Computed values

DFT (PBEsol) gives Mg$_{2}$Sn$_{5}$ (space group P4/mbm) a lowest zone-center optical phonon frequency (negative if imaginary) of 30.78 cm⁻¹.
WC gives a two-dimensional structure of ZrTeS$_{4}$ an ionization energy of 6.13 eV.
DFT (PBEsol) gives RuIr3 (space group P63/mmc) a volume per atom of 13.9 A^3/atom.
hybrid DFT (HSE06) gives a (110) film of Sr4Mg3 (about 9 Å thick) (remark: doubtful: this k-mesh is coarse for a metal) a workfunction of 2.72 eV.
PET-OMAD-S (machine-learned potential) gives stannous sulfide (SnS) (space group I4/m) a formation energy from the elements of -0.39 eV/atom. In the lab, SnS (Pnma) shows a formation enthalpy of -100 kJ/mol (298 K).
DFT-LDA gives a neutral missing Pd atom (v$_{\mathrm{Pd}}$) in Pd$_{2}$Au (space group I4/mmm) (27-atom cell) a density of states within about 0.4 eV of the Fermi energy of 1.251 states/eV per atom.
DFT (r2SCAN) gives a (11$\bar{2}$0) slab of Zr$_{4}$GaPN$_{2}$ (space group P$\bar{6}$m2) (8.3 Å film) an average distance from each atom to its closest neighbor of 2.302 angstrom, a film thickness (nucleus to nucleus) of 7.302 angstrom and a shortest interatomic distance of 2.132 angstrom.
PET-OMAD-S (machine-learned potential) predicts that a neutral missing Ru atom (v$_{\mathrm{Ru}}$) (site 3 of 5) in Ru$_{5}$Rh$_{4}$Pt (space group Pm) (40-atom cell, from the pure elements) has an E$_{form}$ of 2.16 eV.
DFT (PBEsol) gives BaLa$_{3}$Te$_{4}$ (space group Cmmm) a length of lattice vector a of 9.238 angstrom, a unit cell dimension b of 13.00 angstrom, a cell length c of 4.575 angstrom, a crystal density of 6.432 g/cm^3, an average distance from each atom to its closest neighbor of 3.214 angstrom and a mean bond length at the Te site for 6-fold coordination of 3.252 angstrom.
r2SCAN+SOC predicts that BaMgAgGe$_{2}$ (space group I$\bar{4}$m2) has a density of states within about 0.2 eV of the Fermi energy of 0.255 states/eV per atom.
DFT (PBEsol) predicts that a neutral Ga-on-Rh antisite (Ga$_{\mathrm{Rh}}$) (site 3 of 3) in Y$_{6}$Rh$_{5}$Ga (space group C2/m) (24-atom cell, from the pure elements) has an E$_{form}$ of 0.37 eV.
DFT (r2SCAN) gives HgGa$_{4}$As$_{4}$S (space group R3m) a harmonic mean of the directional hole effective masses of 0.112 m_e.
SG4 predicts that a (110) film of WRh8 (about 11 Å thick ({100} on the underlying cubic axes), with Pt for the outermost Rh) has a density of states within about 0.2 eV of the Fermi energy of 0.940 states/eV per atom.
SCAN gives Sn₄SeSTe₂ (space group Pm) (remark: doubtful: it includes the strain energy of another functional's geometry) a formation energy from the elements of -0.28 eV/atom.
hybrid DFT (HSE06) gives a neutral native Ag interstitial (Ag$_{\mathrm{i}}$) in PdAuAg$_{6}$ (space group P$\bar{6}$m2) (24-atom cell, from the pure elements) (remark: doubtful: it includes the strain energy of another functional's geometry) an E$_{form}$ of 3.13 eV.
MACE-MPA-0 (machine-learned potential) predicts that a neutral Ga-on-P antisite (Ga$_{\mathrm{P}}$) (next to 3 Ga and 1 In) in In$_{2}$Ga$_{4}$P$_{3}$Sb$_{3}$ (space group P3m1) (48-atom cell, from the pure elements) has an E$_{form}$ of 0.69 eV.
DFT (r2SCAN) predicts that a neutral Pd vacancy (site 1 of 2) in Pd6InSb (space group P-6m2) (24-atom cell) has a density of states within about 0.4 eV of the Fermi energy of 0.404 states/eV per atom.
hybrid DFT (HSE06) predicts that Zr substituting for Hf (Zr$_{\mathrm{Hf}}$) in Y$_{2}$HfN$_{3}$ (space group P$\bar{3}$m1) (1 in 4) has a substitutional energy of -0.04 eV.
DFT (r2SCAN) predicts that a (101) slab of Sc$_{3}$Ir$_{2}$Ni (space group P4/mmm) (6.0 Å film) has a density of states within about 0.2 eV of the Fermi energy of 0.537 states/eV per atom.
SOGGA predicts that Ir substituting for Co (Ir$_{\mathrm{Co}}$) in full-Heusler FeCo$_{2}$Ga (1 in 16) has a density of states within about 0.4 eV of the Fermi energy of 0.524 states/eV per atom, a DOS spin polarization near E$_{F}$ of -17.58 %, a cell spin magnetic moment of 39.87 μ_B and a maximum local spin moment of 2.757 μ_B.
DFT (r2SCAN) gives Co substituting for Pb (Co$_{\mathrm{Pb}}$) in pyrite-type plumbic oxide (space group Pa$\bar{3}$) (1 in 8) (remark: doubtful: the run may have ended in a false, metastable or unconverged electronic or spin state) a calculated electronic gap between occupied and empty levels of 0.000 eV.
PET-OMat-S (machine-learned potential) gives YCu$_{4}$Al$_{2}$ (space group I4/mmm) (remark: without LO-TO splitting) a highest Γ-point phonon frequency of 461 cm⁻¹.
PET-OMat-S (machine-learned potential) predicts that CrGeO$_{4}$ (space group I4$_{1}$md) has a volume per atom of 9.8 A^3/atom.
optB88-vdW predicts that Ru substituting for Mo (Ru$_{\mathrm{Mo}}$) in A15 Mo$_{3}$Al (space group Pm$\bar{3}$n) (1 in 24) has a density of states within about 0.4 eV of the Fermi energy of 0.485 states/eV per atom.